Simulation summary

We ran r²SCAN+rVV10 on NiMnSe4 (space group P2/m) and found that its ħω_p is 3.09 eV, its Fermi velocity v_F (rms) is 4.94 ×10⁵ m/s, its ρλ is 27.0 ×10⁻¹⁶ Ω m², its lowest plasma frequency ω_p is 3.04 eV, its largest principal plasma frequency is 3.15 eV and its product of bulk resistivity and mean free path (ρ_0λ) along the optimal axis is 26.3 ×10⁻¹⁶ Ω m².

When intermetallic PdPtIn (space group C2/m, #12) is calculated with r²SCAN, the compression modulus is 169 GPa.

We ran r²SCAN+rVV10 on UHSe₂ (space group R3m, #160) and found that its occupied Se 4p band centre relative to the VBM is -2.09 eV.

When CaYAsSe (space group R3m, #160) is calculated with r²SCAN+rVV10 shifted to the HSE06 gap, the refractive index perpendicular to the c axis at 589 nm is 3.62 and the index of refraction for c-polarized light (589 nm) is 3.35.

We ran r²SCAN shifted to the HSE06 gap on cesium potassium zinc hydride (CsK₂ZnH₅) (space group I4/mcm, #140) and found that its refractive index perpendicular to the c axis at 589 nm is 1.74 and its index of refraction for c-polarized light (589 nm) is 1.77.

We ran r²SCAN+rVV10 on suredaite (PbSnS₃) and found that its mean atomic volume is 23.5 Å³ per atom.

When intermetallic VRu₂Ir (space group Ama2, #40) is calculated with r²SCAN, the mean atomic volume is 13.6 Å³ per atom.

When francium rubidium ytterbium chloride (Fr₂RbYbCl₆) (space group Fm3̄m, #225) is calculated with r²SCAN+rVV10, the absolute local spin moment on Yb including SOC is 0.82 μ_B and the net spin moment with SOC is 0.91 μB per formula unit.

When intermetallic La₄MgCo (space group F4̄3m, #216) is calculated with r²SCAN, the absorption cross section per unit volume of a small sphere in water from 400 to 700 nm is 16 μm²/μm³ and the absorption cross section per unit volume of a small sphere in water from 700 to 1350 nm is 3.6 μm²/μm³.

We ran r²SCAN on La2Pd5Si3 (space group Cmc21) and found that its worst-axis resistivity scaling figure of merit ρ_0 × λ is 39.8 ×10⁻¹⁶ Ω m².

When gadolinium cobalt silicide (GdCo₉Si₄) (space group I4/mcm, #140) is calculated with r²SCAN, the V_zz(Gd) is 5.38 ×10²¹ V/m², the EFG asymmetry parameter η at the Gd site is 0.00, the abs(C_Q) for Gd is 165 MHz, the highest Gd NQR frequency is 82.7 MHz, the V_zz(Si) is -2.01 ×10²¹ V/m² and the EFG asymmetry parameter η at the Si site is 0.65.

We ran r²SCAN+rVV10 on magnesium chromium sulfide (MgCr₂S₄) (space group P3̄m1, #164) and found that its compression modulus is 54 GPa.

We ran r²SCAN on intermetallic Mg₄HfZn₅ (space group P4/mmm, #123) and found that its absorption cross section per unit volume of a small sphere in water from 400 to 700 nm is 11 μm²/μm³ and its absorption cross section per unit volume of a small sphere in water from 700 to 1350 nm is 2.2 μm²/μm³.

When C₁₈H₂₀Cl₆N₂Si₂ (space group P1̄, #2) is calculated with r²SCAN+rVV10, the B/G is 1.66, the speed of longitudinal sound waves is 3.45 km s⁻¹, the v_t is 1.99 km s⁻¹, the average speed of sound is 2.21 km s⁻¹, the T_D is 288 K and the κ_min is 0.79 W m-1 K-1.

When potassium indium sulfide (KInS₂) (space group R3̄m, #166) is calculated with r²SCAN, the m_e* in the ab plane is 0.26 m₀ and the effective electron mass in the c direction is 0.37 m₀.

We ran r²SCAN+rVV10 on sodium manganese tin selenide (Na₃MnSn₃Se₈) (space group R3̄m, #166) and found that its V_zz(Na) is -0.38 ×10²¹ V/m², its EFG asymmetry parameter η at the Na site is 0.30, its abs(C_Q) for Na is 0.947 MHz, its highest Na NQR frequency is 0.480 MHz, its V_zz(Mn) is -0.48 ×10²¹ V/m² and its EFG asymmetry parameter η at the Mn site is 0.41.

When cesium cerium copper chloride (CsCeCu₂Cl₈) (space group C2/m, #12) is calculated with r²SCAN+U, the largest sphere-integrated spin magnetic moment is 0.96 μ_B.

We ran r²SCAN on intermetallic MoNi₆Ga (space group P4/mmm, #123) and found that its V_zz(Mo) is 4.10 ×10²¹ V/m², its EFG asymmetry parameter η at the Mo site is 0.00, its abs(C_Q) for Mo is 2.18 MHz, its highest Mo NQR frequency is 0.654 MHz, its V_zz(Ga) is 0.48 ×10²¹ V/m² and its EFG asymmetry parameter η at the Ga site is 0.00.

We ran r²SCAN on intermetallic Pt₂Cu₃ (space group C2/m, #12) and found that its density of states at the Fermi level is 0.49 per eV per atom.

We ran r²SCAN+rVV10 shifted to the HSE06 gap on CsRbSiO2S (space group C2/m) and found that its refractive index n (λ → ∞) is 1.71, its optical permittivity ε_opt is 2.94, its real refractive index (589 nm) is 1.74, its zero-frequency electronic birefringence Δn(0) is 0.094, its birefringence value (Δn) at λ = 589 nm is 0.104 and its Abbe value is 37.

When V5CrGe2 (space group P-4m2) is calculated with r²SCAN, the worst-axis resistivity scaling figure of merit ρ_0 × λ is 18.6 ×10⁻¹⁶ Ω m².

We ran r²SCAN on scandium indium oxide (Sc₃InO) (space group Cm, #8) and found that its E_f is -1.52 eV/atom.

When Y₂MgCBi (space group P4/mmm, #123) is calculated with r²SCAN, the mean atomic volume is 21.9 Å³ per atom.

When V2FePt6 (space group P-62m) is calculated with r²SCAN, the absolute local spin moment on V including SOC is 1.07 μ_B and the absolute local spin moment on Fe including SOC is 3.32 μ_B.